Computed values

We ran PBE on Li2 Sb1 V1 in No. 139 and found that its calculated bandgap energy is 0.00 eV.
When Os1 Rh1 Sb5 Se1 in No. 1 is calculated with r2SCAN+rVV10, the calculated bandgap energy is 0.09 eV.
When As1 La5 Te3 in No. 193 is calculated with r2SCAN, the atomic volume is 30.5 Å^3/atom.
Experimentally, Ga1 H1 O2 (α, orthorhombic, Pnma) has an optical gap of 5.27 eV (direct allowed, sol-gel film on quartz annealed at 300 C, UV-VIS absorption). We ran an optimally tuned hybrid with spin-orbit coupling on Ga1 H1 O2 in No. 8 and found that its calculated bandgap energy is 6.25 eV.
When Ba1 Ca1 O6 Ta2 in No. 123 is calculated with r2SCAN, the theoretical density is 7.99 g/cm^3, the E_hull (compound itself excluded from the hull) is 122 meV per atom, the energy of cohesion is 6.78 eV atom⁻¹ and the Fermi-level density of states is 0.23 per eV per atom.
We ran r2SCAN+U on F10 Mg2 Mn1 Ni2 in No. 136 (remark: the magnetic order is undecided) and found that its maximum local magnetic moment is 4.24 μB, its Js is 0.00 T and its FM stabilisation energy against the most favourable competing order is -5 meV per magnetic atom.
When CaSi(OH)6 in R3 is calculated with r2SCAN+rVV10, the calculated minimum direct energy gap is 5.80 eV.
We ran optB86b-vdW on 3R-TaSe2 in No. 160 and found that its formation enthalpy is -0.82 eV atom⁻¹.